DFT results

[optB88-vdW] ordered WS0.5Se1.5 [P3m1], nitrogen atom occupying a selenium lattice site (N_{Se}) (site 2 of 3), 1-in-12 replacement (remark: doubtful: it includes the strain energy of another functional's geometry): substitutional energy = 0.62 eV
[LDA] ordered W0.5Mo0.5B2 [R3m], sulfur atom occupying a boron lattice site (S_{B}) (site 2 of 4), 1-in-16 replacement: substitutional energy = 2.03 eV
[PBE+D3(BJ)] SnPtSSe3 [P3m1], As substituting for Se (site 1 of 3), 1 in 12: substitutional energy = 0.45 eV
[r2SCAN] rock-salt LiCl [Fm-3m], platinum atom occupying a lithium lattice site (Pt_{Li}), 1-in-16 replacement (remark: doubtful: it includes the strain energy of another functional's geometry): substitutional energy = 5.74 eV
[r2SCAN] ZrTiN2 [P2/m], B substituting for N (next to 2 Ti and 4 Zr), 1 in 16 (remark: doubtful: it includes the strain energy of another functional's geometry): substitutional energy = 2.46 eV
[MACE-MPA-0 (machine-learned potential)] Ti4CN [I-4m2], oxygen atom occupying a nitrogen lattice site (O_{N}), 1-in-5 replacement: substitutional energy = -1.61 eV
[PBEsol] ordered Sn0.5Ge0.5 [P3m1], arsenic atom occupying a germanium lattice site (As_{Ge}) (site 2 of 3), 1-in-12 replacement: substitutional energy = 0.21 eV
[r2SCAN] ordered Sn0.125Si0.375Ge0.5 [Cm], aluminum atom occupying a silicon lattice site (Al_{Si}) (site 1 of 3), 1-in-12 replacement: substitutional energy = 0.20 eV